First-principles data

| Compound | Space group | System | Theory | Semilocal IP [eV] | E_vac − E_CBM (semilocal DFT) [eV] |
|---|---|---|---|---|---|
| Cd(OH)F | Pnma | (010) surface, atoms: as cut, against: Si | r²SCAN+rVV10 | 7.05 | 4.56 |
| RbGaAl2As2Te2 | I-4m2 | (001) surface | r²SCAN+rVV10 | 1.29 | -0.08 |